* 3C-SiC (space group F-43m), Ta on Si's site, charge +1, no free-carrier scattering, 1e20 defects/cm³: r²SCAN + T-matrix and Boltzmann transport (remark: this method missed its lab check on dopants that give free carriers; the defect's scattering is probably a little low) reduction of the lattice thermal conductivity at 300 K 67 %, added thermal resistivity at 300 K 4.0 m K/kW
* C (space group Fd-3m), Pd on C's site, charge -1, 3 unpaired electrons, no free-carrier scattering, 1e20 defects/cm³: r²SCAN + T-matrix and Boltzmann transport (remark: this method missed its lab check on dopants that give free carriers; leaves out scattering by the defect's spin or reorientation) reduction of the lattice thermal conductivity at 300 K 79 %, added thermal resistivity at 300 K 1.6 m K/kW